Computed values

We ran BEEF-vdW on the Ca-La-Li compound CaLa<sub>2</sub>Li<sub>3</sub> [P4/mmm] and found that its energy of formation is 0.09 eV per atom.
We ran mBEEF on GaAl<sub>2</sub>P<sub>2</sub>Sb [Imm2] and found that its volume is 23.1 Å³ per atom.
We ran MS1 on Na<sub>2</sub>POF<sub>5</sub> [Imm2] and found that its energy of formation is -2.53 eV per atom.
We ran PBEsol+D3(BJ) on cristobalite-type PNO [I2<sub>1</sub>2<sub>1</sub>2<sub>1</sub>] (-0.8% uniaxial strain along [100]) and found that its volume is 12.1 Å³ per atom.
We ran PBEsol on Mg<sub>4</sub>STe<sub>3</sub> [Cm] (-2% biaxial strain in the (001) plane) and found that its volume is 29.8 Å³ per atom.
When Ga<sub>5</sub>Al<sub>2</sub>NAs<sub>6</sub> [R3m] is calculated with r2SCAN, the lowest optical phonon at the zone centre (negative if imaginary) is 34.17 cm⁻¹.
We ran r²SCAN+D3(BJ) on Cu2SnBr6 [R-3] (at 4 GPa) (remark: without LO-TO splitting) and found that its top optical phonon is 230 cm⁻¹.
When the W-Mo-Pt compound WMoPt<sub>4</sub> [P4/mmm] (+2.4% uniaxial strain along [001]) is calculated with OFR2, the volume is 15.2 Å³ per atom.